Q: What does r2SCAN+rVV10 give for the reaction N-Ti(NH2)(NMe2)2* + NH3 → N-Ti(NH2)2(NMe2)* + HNMe2 (co-reactant's ligand exchange; following N-H* + Ti(NMe2)4 → N-Ti(NMe2)3* + HNMe2 and then N-Ti(NMe2)3* + NH3 → N-Ti(NH2)(NMe2)2* + HNMe2; the grafted Ti is bonded to one NH of the surface) on β-Si3N4(0001) with 6.0 NH2 and 6.0 NH per nm² (1.50 nm² cell)?
A: The final length of the Ti-N bond formed in the reaction is 1.92 angstrom.